DFT results

| Crystal | Space group | Case | Functional | Result |
|---|---|---|---|---|
| L1₁-ordered PtCu | - | at 6 GPa | TM | density of states within about 0.2 eV of the Fermi energy 0.408 states/eV per atom; average Fermi velocity 7.668 10⁵ m/s |
| trigonal BaGaBi | P3m1 | - | DFT (r2SCAN) | elastic stiffness coefficient c33 47.37 GPa; elastic stiffness coefficient c44 27.69 GPa; Poisson's ratio (Hill) 0.268; isotropic aggregate VP 2.988 km s⁻¹; transverse elastic wave velocity in the polycrystal 1.681 km s⁻¹; Debye temperature from elastic constants 171.9 K |
| antiperovskite Sr3SnO | - | under uniaxial strain of -0.8% in the [001] direction | HSE12 | mean atomic volume 27.0 A^3/atom |
| ZnHfO3 | R-3 | - | OFR2 | conduction-band effective mass 0.40 mₑ |